HISS+SOC predicts that a (11-20) thin film of KTl (ca. 11 Å thick) (remark: doubtful: the gap is so narrow that the bands may be crossed or inverted) has a computed minimum vertical band gap of 0.118 eV.
PBEsol gives Sc6Te3S2 (#5) a polycrystalline shear wave velocity of 2.515 km/s and an elastic Debye temperature θD of 296.0 K.
PBEsol gives a neutral In vacancy defect in ScPd2In2 (#164) (30-atom host supercell) a DOS near EF (about ±0.4 eV) of 0.439 states/eV per atom.
r2SCAN+SOC predicts that a neutral Sn vacancy defect in Nb2CuSn (#123) (pure-element reservoirs, 32-atom supercell) (remark: doubtful: it includes the strain energy of another functional's geometry) has an E_f of 3.37 eV.
HSE06 predicts that substitutional S on the O site (site 2 of 3) in HfTi3O8 (#71) (substitution level 1/32) has a computed largest eigenvalue gap in the neighborhood of the Fermi level of 2.569 eV and a computed energy of the lowest unoccupied state relative to the highest occupied state of 2.569 eV.
r2SCAN gives Ga6PSb2As3 (#1) a volume of 24.2 Å³ per atom.
BEEF-vdW gives a neutral Mg vacancy (next to 2 Hf and 10 Mg) in CaMg14Hf (P-6m2) (32-atom cell, from the pure elements) (remark: doubtful: it includes the strain energy of another functional's geometry) an E_f of 1.43 eV.
rSCAN predicts that V4C3Si (P63/mmc) has a DOS near EF (about ±0.4 eV) of 0.610 states/eV per atom.
r2SCAN predicts that a neutral O vacancy defect in ZnO (#61) (32-atom host supercell) has an average outward displacement of the defect's nearest neighbors of -0.202 Å and a maximum host-atom displacement Δr_max of 0.246 Å.
HSE06 predicts that substitutional vanadium on the Nb site (16-fold site) in Be3Nb (#166) (substitution level 1/12) has a DOS near EF (about ±0.4 eV) of 0.218 states/eV per atom.
LDA predicts that Ba2Pd6SiAs(11-20) surface (#166) (10.0 Å thick film) has a computed energy band gap of 0.00 eV.
r2SCAN gives substitutional Ni on the vanadium site in HfV2H4 (#88) (with 12.5% nickel) a cell parameter a of 5.362 Å, a length of lattice vector c of 7.806 Å, an average bond length at the dopant site (4 nearest neighbors) of 1.669 Å and a relative change in volume per atom of -1.052 %.
vdW-DF-cx predicts that PtCuAl(110) surface (#216) (4.1 Å thick film) has a work function Φ of 4.74 eV.
HSEsol predicts that MgHg2Zn2Te5(100) surface (#119) (4.5 Å thick film) has a computed energy band gap of 2.26 eV.
PBEsol predicts that the (010) surface of Ca2Pt2In (C2/c) (8.5 Å film) has a surface energy σ of 0.99 J/m².
PBEsol gives substitutional O on the F site (site 1 of 3) in ZnVF5 (#15) (with 5% oxygen) a total magnetization of the cell of 7 Bohr magnetons and a maximum site-projected spin moment of 1.552 Bohr magnetons.